Calculated properties

Formula & Symmetry & System & Method & Remark & Hole mass (harmonic mean over directions) [m_e] \\
\hline
Ruddlesden-Popper strontium orthotitanate & I4/mmm & under biaxial strain of +1% in the (001) plane & mBJ & - & 1.849 \\
LuGaB2O6 & R-3 & - & AM05 & - & 1.769 \\
gallium phosphate & P6222 & - & HSE & doubtful & 3.258 \\
Na2CdPbO4 & P2/m & - & WC & doubtful & 1.715 \\